Computed values

Compound	Symmetry	Functional	Remark	E_f [eV atom⁻¹]
potassium hexafluororuthenate(V)	R3̄, #148	AM05	doubtful: it relaxed to a cell whose proportions differ from the given one's by over 8%	-2.2
Ge3S4Te2	P-3m1	r²SCAN+rVV10	-	-0.2
CuGaHf₂	Amm2, #38	PET-OMat-S (machine-learned potential)	-	-0.3
AsIn₅N₂PSb	Cm, #8	WC	doubtful: it includes the strain energy of another functional's geometry	0.0
LaP₂Pt₂Sr	P3̄m1, #164	RPA@r²SCAN	-	-1.3
CMgYZr₂	P4/mmm, #123	r2SCAN	-	-0.4
KNaLiVSe4	I-4	SevenNet-l3i5 (machine-learned potential)	-	-1.0
Cd2SnSiAs4	I-4	PBEsol	doubtful: two programs disagree under PBEsol	-0.1